DFT results

Task: estimate the r2SCAN+rVV10 with HSE06 band edges result for the trigonal Pr₂O₂S(0001)/cubic GaAs(111)A heterointerface, fit 2 (remark: 4f levels left out).
Answer: valence offset (film less substrate) -2.38 eV and conduction offset (film less substrate) 0.187 eV

Task: estimate the r2SCAN+rVV10 with HSE06 band edges result for the cubic AlAs(110)/orthorhombic SrSnO₃(001) heterointerface.
Answer: valence offset (film less substrate) 3.36 eV and conduction offset (film less substrate) 1.76 eV

Q: What does r2SCAN+rVV10 with HSE06 band edges give for the orthorhombic BaGeO₃(001)/orthorhombic AlTaO₄(001) heterointerface?
A: The valence offset (film less substrate) is -0.626 eV and the conduction offset (film less substrate) is -0.104 eV.

Task: estimate the r2SCAN+rVV10 with HSE06 band edges result for the hexagonal SrAgP(0001)/trigonal HfSe₂(0001) heterointerface.
Answer: valence offset (film less substrate) 0.896 eV and conduction offset (film less substrate) 0.840 eV

Q: What does r2SCAN+rVV10 with HSE06 band edges give for the SiC(100) [F4̄3m]/tetragonal Cu₂CdSiTe₄(001) heterointerface?
A: The valence offset (film less substrate) is -0.758 eV and the conduction offset (film less substrate) is 0.326 eV.

Task: estimate the r2SCAN+rVV10 with HSE06 band edges result for C2/c GdNbO4(010) on R-3m Sb2Te3(0001) (remark: 4f levels left out).
Answer: valence offset (film less substrate) -3.30 eV and conduction offset (film less substrate) 1.68 eV

Q: What does r2SCAN+rVV10 with HSE06 band edges give for the cubic Y₃Al₅O₁₂(110)/cubic CdS(110) heterointerface?
A: The valence offset (film less substrate) is -1.62 eV and the conduction offset (film less substrate) is 2.52 eV.

Task: estimate the r2SCAN+rVV10 with HSE06 band edges result for Fm-3m Rb2PbCl6(111) on P63/mmc MoTe2(0001).
Answer: valence offset (film less substrate) -1.89 eV and conduction offset (film less substrate) -0.820 eV

Q: What does r2SCAN+rVV10 with HSE06 band edges give for the tetragonal HfSiO₄(110)/cubic SrS(100) heterointerface?
A: The valence offset (film less substrate) is -3.02 eV and the conduction offset (film less substrate) is 0.853 eV.

Task: estimate the r2SCAN+rVV10 with HSE06 band edges result for the cubic BeSe(111)B/cubic ZrO₂(111) heterointerface, fit 4.
Answer: valence offset (film less substrate) 2.31 eV and conduction offset (film less substrate) 0.651 eV

Task: estimate the r2SCAN+rVV10 with HSE06 band edges result for the rhombohedral InBO₃(101̄1)/rhombohedral Al₂O₃(011̄2) heterointerface.
Answer: valence offset (film less substrate) 0.163 eV and conduction offset (film less substrate) -3.27 eV

Task: estimate the r2SCAN+rVV10 with HSE06 band edges result for the trigonal Ge₂Sb₂Te₅(0001)/rhombohedral Bi₂Te₃(0001) heterointerface.
Answer: valence offset (film less substrate) 0.550 eV and conduction offset (film less substrate) 0.621 eV

Q: What does r2SCAN+rVV10 with HSE06 band edges give for the monoclinic Y₂SiO₅(101̄)/trigonal ThCu₂P₂(0001) heterointerface?
A: The valence offset (film less substrate) is -3.52 eV and the conduction offset (film less substrate) is 2.69 eV.

Q: What does r2SCAN+rVV10 with HSE06 band edges give for P-3m1 CaMg2N2(10-11) on I-42d CuInSe2(110)?
A: The valence offset (film less substrate) is -0.529 eV and the conduction offset (film less substrate) is 2.04 eV.

Q: What does r2SCAN+rVV10 with HSE06 band edges give for Cmcm InPO4(010) on P63/m Ca5P3O12F(11-20)?
A: The valence offset (film less substrate) is -0.688 eV and the conduction offset (film less substrate) is -3.70 eV.

Q: What does r2SCAN+rVV10 with HSE06 band edges give for the orthorhombic MgTi₂O₅(001)/trigonal Nd₂O₃(0001) heterointerface (remark: 4f levels left out)?
A: The valence offset (film less substrate) is -0.737 eV and the conduction offset (film less substrate) is -1.56 eV.

Q: What does r2SCAN+rVV10 with HSE06 band edges give for the cubic InAs(110)/orthorhombic BaPdS₂(110) heterointerface?
A: The valence offset (film less substrate) is 0.462 eV and the conduction offset (film less substrate) is -0.450 eV.

Q: What does r2SCAN+rVV10 with HSE06 band edges give for the trigonal MgI₂(0001)/orthorhombic FeP₂(010) heterointerface?
A: The valence offset (film less substrate) is -0.445 eV and the conduction offset (film less substrate) is 2.08 eV.

Task: estimate the r2SCAN+rVV10 with HSE06 band edges result for I-42d CuAlTe2(110) on R-3m Sb2Te3(0001).
Answer: valence offset (film less substrate) -0.101 eV and conduction offset (film less substrate) 1.80 eV

Task: estimate the r2SCAN+rVV10 with HSE06 band edges result for Pm-3m BaSnO3(110) on F-43m BAs(110).
Answer: valence offset (film less substrate) -2.68 eV and conduction offset (film less substrate) -1.85 eV

Task: estimate the r2SCAN+rVV10 with HSE06 band edges result for the tetragonal Ga₂Te₅(100)/tetragonal AgGaSe₂(101) heterointerface.
Answer: valence offset (film less substrate) -0.301 eV and conduction offset (film less substrate) -0.195 eV

Q: What does r2SCAN+rVV10 with HSE06 band edges give for the tetragonal ZnAl₂Te₄(001)/cubic BaSnO₃(110) heterointerface, fit 4?
A: The valence offset (film less substrate) is 2.74 eV and the conduction offset (film less substrate) is 2.35 eV.

Task: estimate the r2SCAN+rVV10 with HSE06 band edges result for the cubic La₂Hf₂O₇(110)/tetragonal CuInS₂(110) heterointerface.
Answer: valence offset (film less substrate) -2.70 eV and conduction offset (film less substrate) 2.02 eV

Q: What does r2SCAN+rVV10 with HSE06 band edges give for the cubic KBr(100)/rhombohedral GaF₃(101̄4) heterointerface?
A: The valence offset (film less substrate) is 3.80 eV and the conduction offset (film less substrate) is 1.55 eV.